Simulation summary

Q: What does r²SCAN give for a N interstitial defect in orthorhombic Ho₂Ni₂Pb [Cmmm] (remark: 4f moments left out)?
A: The binding energy of one added N atom is 1.15 eV, the volume that one added N atom takes up is 8.5 Å³ and the change of the cell's net moment with one N atom added is 0.00 μB.

Q: What does r²SCAN give for interstitial N in CaYAl [P63/mmc]?
A: The binding energy of one added N atom is 2.64 eV, the volume that one added N atom takes up is 12.7 Å³ and the change of the cell's net moment with one N atom added is 0.00 μB.

Task: estimate the r²SCAN result for a N interstitial defect in tetragonal CaLaSc₃RuSn₂ [P4/mmm].
Answer: binding energy of one added N atom 4.42 eV, volume that one added N atom takes up -2.8 Å³ and change of the cell's net moment with one N atom added 0.77 μB

Q: What does r²SCAN give for a N interstitial defect in orthorhombic Hf₁₅Ga₅Sn₄ [Cmcm]?
A: The binding energy of one added N atom is 3.82 eV, the volume that one added N atom takes up is -3.3 Å³ and the change of the cell's net moment with one N atom added is 0.00 μB.

Task: estimate the r²SCAN result for a N interstitial defect in tetragonal LaMgPd₂Al [P4/nmm].
Answer: binding energy of one added N atom 1.10 eV, volume that one added N atom takes up 2.2 Å³ and change of the cell's net moment with one N atom added 0.00 μB

Task: estimate the r²SCAN result for a N interstitial defect in orthorhombic Sc₆Pd₆CuAl₁₆ [Immm].
Answer: binding energy of one added N atom 4.53 eV, volume that one added N atom takes up -4.3 Å³ and change of the cell's net moment with one N atom added -6.06 μB

Q: What does r²SCAN give for interstitial N in La2PtSi2 [C2/m]?
A: The binding energy of one added N atom is 1.69 eV, the volume that one added N atom takes up is 8.2 Å³ and the change of the cell's net moment with one N atom added is 0.00 μB.

Task: estimate the r²SCAN result for a N interstitial defect in rhombohedral Hf₆Pd₂CuAl₃ [R3̄m].
Answer: binding energy of one added N atom 4.51 eV, volume that one added N atom takes up -0.6 Å³ and change of the cell's net moment with one N atom added 0.00 μB